First-principles data

NiAcGe2Si (#107)
functional: r2SCAN
ρ_ph(300 K) along the best-conducting direction (r2SCAN): 10.04 μΩ cm
r2SCAN electrical resistivity anisotropy ratio (max/min): 3.47
phonon-limited resistivity at 77 K from the Ziman formula (r2SCAN): 1.87 μΩ cm
r2SCAN relative temperature coefficient of the electron-phonon resistivity, d(ln ρ)/dT, at 300 K: 0.372 % per K
electron transport lifetime τ_tr at 300 K (Drude model, r2SCAN): 16.0 fs
plasma energy ħω_p (r2SCAN): 4.82 eV

Na2BaMo2O8 (C2/c)
functional: r2SCAN
average volume per atom: 15 A^3/atom

ZnGa2ON2 (P3m1), (11-20) surface
functional: r2SCAN
surface energy: 1.8 J/m^2

PdFe3 (#223)
functional: r2SCAN
maximum local magnetic moment: 3.04 Bohr magnetons
saturation magnetization: 2.04 T
magnitude of the spin polarisation of the Fermi-level density of states: 59 %
ferromagnetic stabilization energy relative to the lowest competing magnetic order: 251 meV per magnetic atom